Simulation summary

Formula & Symmetry & Functional & Magnetic moment [μB per atom] \\
\hline
monoclinic Bi2Cs4SnTe2Zn & C2, No. 5 & DFT-HSE06 & 0.00 \\
RhTe2 & Pnma & DFT-r2SCAN & 0.00 \\
trigonal CaNb2O12SrTa2 & P-3, No. 147 & r2SCANh & 0.00 \\
monoclinic SbSeTe & C2/m, No. 12 & r2SCAN+D4 & 0.00 \\
tetragonal AsHfSi & P4/nmm, No. 129 & DFT-r2SCAN & 0.00 \\
RuB3 & P-6m2 & DFT-r2SCAN & 0.00 \\
RhGa3 & Cmcm & DFT-r2SCAN & 0.00 \\
rhombohedral BC4PSi4 & R3m, No. 160 & r2SCAN+rVV10 & 0.00 \\
orthorhombic B6CrLaTi & Imm2, No. 44 & DFT-r2SCAN & 0.00 \\
monoclinic S3V & P2_1/m, No. 11 & r2SCAN+rVV10 & 0.00 \\
rhombohedral MnNi4O5 & R-3m, No. 166 & r2SCAN+U & 0.00 \\
tetragonal BaN4 & I4/mmm, No. 139 & DFT-PBEsol & 0.00 \\
tetragonal LiTe2 & I4/mmm, No. 139 & vdW-DF3-opt2 & 0.00 \\
orthorhombic Ge2Mo2Th & Imma, No. 74 & DFT-r2SCAN & 0.00 \\
cubic BaI2 & Pa-3, No. 205 & DFT-HSE06 & 0.00 \\
tetragonal F13H8K6Mg7Na & P4mm, No. 99 & DFT-r2SCAN & 0.00 \\
Al3NbO6 & P63/mmc & r2SCAN+rVV10 & 0.00 \\
Ba5O4 & I4/m & r2SCAN+rVV10 & 0.00 \\
tetragonal C4LaSr & I4_1/amd, No. 141 & revTPSS & 0.00 \\
trigonal C2Mo2N4NbTa3 & P3m1, No. 156 & DFT-r2SCAN & 0.00 \\
orthorhombic AlSbTeZn & Pmn2_1, No. 31 & DFT-r2SCAN & 0.00 \\
rhombohedral SeTeY2 & R-3m, No. 166 & r2SCAN+rVV10 & 0.00 \\
trigonal AlTe & P-3m1, No. 164 & r2SCAN+rVV10 & 0.00 \\
triclinic C10H17 & P-1, No. 2 & HSE06+D3 & 0.00 \\